Simulation summary

* clean Si(001)-(2×1) with its surface layer replaced by Ge, neutral N atom on Si's site, periodic surface cell, 2.36 nm²: rev-vdW-DF2//r²SCAN+rVV10 (remark: r2SCAN+rVV10 missed its lab check; includes a rearrangement of the surface) E_seg(9→2), negative = favourable -1.13 eV, E_seg(9→3), inter-row site, negative = favourable -0.13 eV, segregation energy to the 3rd atomic layer from the 9th, under a dimer row (negative = energetically favored) -1.21 eV, ΔE(9→4) between dimer rows, negative when favorable -0.14 eV, energy of the atom in the fourth layer under a dimer row relative to the ninth layer -1.09 eV, layer-9-to-layer-6 segregation energy, negative values favour segregation -0.06 eV
* clean Si(001)-(2×1) with its surface layer replaced by Sb, neutral Pb atom on Si's site, periodic surface cell, 2.36 nm²: RPBE//r²SCAN+rVV10 (remark: r2SCAN+rVV10 missed its lab check) E_seg(9→2), negative = favourable -0.52 eV, E_seg(9→3), inter-row site, negative = favourable -0.37 eV, ΔE(9→4) between dimer rows, negative when favorable -0.27 eV, energy of the atom in the fourth layer under a dimer row relative to the ninth layer 0.14 eV, layer-9-to-layer-6 segregation energy, negative values favour segregation -0.02 eV
* clean Ge(001)-(2×1) surface, ε_xx = ε_yy = −3.0%, neutral B atom on Ge's site, periodic surface cell, 1.20 nm²: r²SCAN+rVV10 (remark: this method missed its lab check; includes a rearrangement of the surface) E_seg(9→2), negative = favourable 0.07 eV
* clean Ge(001)-(2×1) surface, ε_xx = ε_yy = −3.0%, neutral Sb atom on Ge's site, periodic surface cell, 1.20 nm²: rev-vdW-DF2//r²SCAN+rVV10 (remark: r2SCAN+rVV10 missed its lab check; its electronic state is in doubt; the reference has a trapped carrier, so it depends on that one's depth) E_seg(9→2), negative = favourable -1.08 eV, E_seg(9→3), inter-row site, negative = favourable -0.39 eV, segregation energy to the 3rd atomic layer from the 9th, under a dimer row (negative = energetically favored) -0.45 eV, ΔE(9→4) between dimer rows, negative when favorable -0.34 eV, energy of the atom in the fourth layer under a dimer row relative to the ninth layer -0.29 eV, layer-9-to-layer-6 segregation energy, negative values favour segregation -0.18 eV